Calculated properties

[PbF₄]²⁻(aq), disphenoidal geometry, multiplicity 1 by ωB97M-V/SMD//B3LYP-D4 with no outer waters -> Pb charge in Knizia's intrinsic atomic orbital scheme 1.22 e, mean IAO charge of the coordinated fluorine atoms -0.81 e
[Pb(NO₃)(OH)(H₂O)₂] species in an aqueous medium, roughly square pyramidal, singlet, ligand bound by 2 O; ligand, in any protonation state: nitrate by ωB97M-V/SMD//B3LYP-D4 with no outer waters -> Pb charge in Knizia's intrinsic atomic orbital scheme 1.26 e, intrinsic atomic orbital (IAO) charge of the NO₃ ligand -0.83 e, mean IAO charge of the aqua ligands 0.11 e, sum of IAO atomic charges over the OH ligand -0.65 e, q_IAO(most positive H) 0.426 e
[Pb(OH)₂(H₂O)₂] species in an aqueous medium, distorted seesaw, singlet by ωB97M-V/SMD//B3LYP-D4 with no outer waters -> Pb charge in Knizia's intrinsic atomic orbital scheme 1.19 e, average net charge per OH⁻ ligand from IAO population analysis -0.68 e, mean IAO charge of the aqua ligands 0.08 e, q_IAO(most positive H) 0.419 e